Simulation summary

crystal & space group & system & method & longest distance from Ru to its first shell of neighbours [Å] & strain normal to the (001) plane [%] \\
\hline
FeRu$_{3}$Ga$_{12}$ intermetallic & Amm2, no. 38 & +3.6% equibiaxial strain in (001) & HSE & 2.968 & -1.859 \\